Crystal  System  Method  Remark  Segregation energy from the same sort of site in bulk NiAl (negative if bound) (most stable site) [eV]
CsCl-type NiAl Σ3 (112)[11̄0] symmetric tilt boundary with Ag replacing Al  solute coverage 1.24 atoms/nm²  GGA-PBEsol  not checked against measurements  -0.38